Calculated properties

* rhombohedral NaInPI (R3m): r2SCAN meta-GGA directional harmonic mean hole mass ⟨1/m_h*⟩⁻¹ 0.345 m_e
* rhombohedral potassium niobate: WC (remark: doubtful) directional harmonic mean hole mass ⟨1/m_h*⟩⁻¹ 1.442 m_e
* tetragonal LiBeAs (P4/nmm), +2% uniaxial strain along [100]: WC directional harmonic mean hole mass ⟨1/m_h*⟩⁻¹ 0.285 m_e, strain-induced change in total energy 2.553 meV per atom, σ (uniaxial, tension positive) 2.649 GPa
* rhombohedral Li₂NbBiO₆ (R3): DFT (PBEsol) (remark: doubtful) directional harmonic mean hole mass ⟨1/m_h*⟩⁻¹ 2.495 m_e
* rhombohedral BiAlO₃ (R3m), +1.5% biaxial strain in the (0001) plane: mBJ directional harmonic mean hole mass ⟨1/m_h*⟩⁻¹ 1.528 m_e
* InSe (indium monoselenide), two-dimensional crystal: DFT (PBEsol) directional harmonic mean hole mass ⟨1/m_h*⟩⁻¹ 0.649 m_e
* rhombohedral ordered NaTa₀.₅Nb₀.₅O₃ (R3), +2% biaxial strain in the (0001) plane, other dimensions held: r2SCAN meta-GGA (remark: doubtful) directional harmonic mean hole mass ⟨1/m_h*⟩⁻¹ 2.956 m_e
* Cs2LiBiBr6 (Fm-3m), -0.5% uniaxial strain along [111]: GLLB-SC directional harmonic mean hole mass ⟨1/m_h*⟩⁻¹ 1.549 m_e
* monoclinic ordered Mg₀.₆Zn₀.₄O (C2/m), +3% uniaxial strain along [001], other dimensions held: DFT (PBEsol) (remark: doubtful) directional harmonic mean hole mass ⟨1/m_h*⟩⁻¹ 0.985 m_e
* monoclinic BaSnS₂ (P2₁/c), -1% uniaxial strain along [010]: DFT (PBEsol) directional harmonic mean hole mass ⟨1/m_h*⟩⁻¹ 0.408 m_e, strain-induced change in total energy 0.374 meV per atom, σ (uniaxial, tension positive) -0.434 GPa
* tetragonal ZrGeO₄ (zirconium germanate) (I4̄m2): DFT (PBE) directional harmonic mean hole mass ⟨1/m_h*⟩⁻¹ 5.378 m_e
* SnGe3Si2N8 (Pm): DFT (PBE) (remark: doubtful) directional harmonic mean hole mass ⟨1/m_h*⟩⁻¹ 1.916 m_e